[r²SCAN+rVV10] C8H10K2N2Zn in C2/c, no. 15: DOS effective mass md* of the conduction band = 7.2 m₀, effective DOS Nc (T = 300 K) = 4.8e+20 cm^-3, energy separation to the next conduction band = 0.00 eV, hole effective mass mp* = 4.2 m₀, mh* (DOS) = 5.5 m₀, valence-band effective DOS at 300 K = 3.3e+20 cm^-3
[r2SCAN meta-GGA] TlNO3-II in P31: DOS effective mass md* of the conduction band = 5.4 m₀, effective DOS Nc (T = 300 K) = 3.1e+20 cm^-3, energy separation to the next conduction band = 0.00 eV, hole effective mass mp* = 17 m₀, mh* (DOS) = 17 m₀, valence-band effective DOS at 300 K = 1.7e+21 cm^-3
[r²SCAN+rVV10] C7H12N2O3 in P-1, no. 2: DOS effective mass md* of the conduction band = 4.8 m₀, effective DOS Nc (T = 300 K) = 2.7e+20 cm^-3, energy separation to the next conduction band = 0.10 eV, mh* (DOS) = 23 m₀, valence-band effective DOS at 300 K = 2.8e+21 cm^-3, splitting of the top two valence bands = 0.53 eV
[r2SCAN meta-GGA] Cu6TaNbS8 in P-4m2, no. 115: DOS effective mass md* of the conduction band = 1.5 m₀, effective DOS Nc (T = 300 K) = 4.4e+19 cm^-3, energy separation to the next conduction band = 0.11 eV, hole effective mass mp* = 0.98 m₀, mh* (DOS) = 2.3 m₀, valence-band effective DOS at 300 K = 8.6e+19 cm^-3
[r2SCAN meta-GGA] SbPO4 in Cmcm, no. 63: DOS effective mass md* of the conduction band = 2.9 m₀, effective DOS Nc (T = 300 K) = 1.2e+20 cm^-3, energy separation to the next conduction band = 0.00 eV, hole effective mass mp* = 0.73 m₀, mh* (DOS) = 4.5 m₀, valence-band effective DOS at 300 K = 2.4e+20 cm^-3
[r2SCAN meta-GGA] LiMgGaF6 in P42nm, no. 102: DOS effective mass md* of the conduction band = 0.62 m₀, effective DOS Nc (T = 300 K) = 1.2e+19 cm^-3, energy separation to the next conduction band = 1.38 eV, hole effective mass mp* = 3.6 m₀, mh* (DOS) = 3.3 m₀, valence-band effective DOS at 300 K = 1.5e+20 cm^-3
[r²SCAN+rVV10] C20H14N2 in P-1, no. 2: DOS effective mass md* of the conduction band = 10 m₀, effective DOS Nc (T = 300 K) = 8.2e+20 cm^-3, energy separation to the next conduction band = 0.30 eV, hole effective mass mp* = 10 m₀, mh* (DOS) = 12 m₀, valence-band effective DOS at 300 K = 1e+21 cm^-3
[r²SCAN+rVV10] Tl3La2NdSe6 in C2/m, no. 12: DOS effective mass md* of the conduction band = 2.6 m₀, effective DOS Nc (T = 300 K) = 1.1e+20 cm^-3, energy separation to the next conduction band = 0.07 eV, hole effective mass mp* = 0.34 m₀, mh* (DOS) = 0.35 m₀, valence-band effective DOS at 300 K = 5.1e+18 cm^-3
[r2SCAN meta-GGA] LiHfRhSn in F-43m, no. 216: DOS effective mass md* of the conduction band = 5.5 m₀, effective DOS Nc (T = 300 K) = 3.3e+20 cm^-3, energy separation to the next conduction band = 0.59 eV, hole effective mass mp* = 0.65 m₀, mh* (DOS) = 4.0 m₀, valence-band effective DOS at 300 K = 2e+20 cm^-3
[r²SCAN+rVV10] C4H5N3O5 in Cmc21, no. 36: DOS effective mass md* of the conduction band = 4.7 m₀, effective DOS Nc (T = 300 K) = 2.6e+20 cm^-3, energy separation to the next conduction band = 0.48 eV, hole effective mass mp* = 4.0 m₀, mh* (DOS) = 7.8 m₀, valence-band effective DOS at 300 K = 5.4e+20 cm^-3
[r2SCAN meta-GGA] AgPF6 in Fm-3m, no. 225: DOS effective mass md* of the conduction band = 0.65 m₀, effective DOS Nc (T = 300 K) = 1.3e+19 cm^-3, hole effective mass mp* = 8.5 m₀, mh* (DOS) = 24 m₀, valence-band effective DOS at 300 K = 3e+21 cm^-3, splitting of the top two valence bands = 0.00 eV
[r²SCAN+U+rVV10] Cs3Mn2Br7 in I4/mmm, no. 139: DOS effective mass md* of the conduction band = 0.45 m₀, effective DOS Nc (T = 300 K) = 7.6e+18 cm^-3, energy separation to the next conduction band of the same spin = 0.14 eV, hole effective mass mp* = 4.0 m₀, mh* (DOS) = 6.3 m₀, valence-band effective DOS at 300 K = 4e+20 cm^-3
[r²SCAN+rVV10] Nd4S3Br6 in C2/c, no. 15: DOS effective mass md* of the conduction band = 3.4 m₀, effective DOS Nc (T = 300 K) = 1.6e+20 cm^-3, energy separation to the next conduction band = 0.00 eV, hole effective mass mp* = 4.9 m₀, mh* (DOS) = 6.2 m₀, valence-band effective DOS at 300 K = 3.8e+20 cm^-3
[r2SCAN meta-GGA] BaSn3O4 in P-62c: DOS effective mass md* of the conduction band = 0.63 m₀, effective DOS Nc (T = 300 K) = 1.3e+19 cm^-3, energy separation to the next conduction band = 0.09 eV, hole effective mass mp* = 1.1 m₀, mh* (DOS) = 1.8 m₀, valence-band effective DOS at 300 K = 6.1e+19 cm^-3
[r²SCAN+rVV10] Cs3TmY2Te6 in C2/m, no. 12: DOS effective mass md* of the conduction band = 1.2 m₀, effective DOS Nc (T = 300 K) = 3.3e+19 cm^-3, energy separation to the next conduction band = 0.28 eV, hole effective mass mp* = 0.54 m₀, mh* (DOS) = 1.1 m₀, valence-band effective DOS at 300 K = 2.9e+19 cm^-3
[r²SCAN+rVV10] Na2PaTe3 in C2/m, no. 12: DOS effective mass md* of the conduction band = 11 m₀, effective DOS Nc (T = 300 K) = 8.8e+20 cm^-3, energy separation to the next conduction band of the same spin = 0.00 eV, mh* (DOS) = 30 m₀, valence-band effective DOS at 300 K = 4.1e+21 cm^-3, energy separation to the next valence band of the same spin = 1.08 eV